Computed values

r2SCAN and r2SCAN+rVV10 gives ZrBa2OSe3 in Immm (remark: has imaginary modes) an electronic contribution to the dielectric constant of 6.26, a refraction index of 2.50, a birefringence of 0.237, a sub-bandgap reflectance of 0.184, an electronic polarizability αe of 28.3 Å³ per formula unit and a maximum polar LO phonon wavenumber of 487 cm^-1.
HSE06 predicts that strontium carbide-II in C2/c has an electronic contribution to the dielectric constant of 3.28, a refraction index of 1.81, a birefringence of 0.082, a sub-bandgap reflectance of 0.083 and an electronic polarizability αe of 5.95 Å³ per formula unit.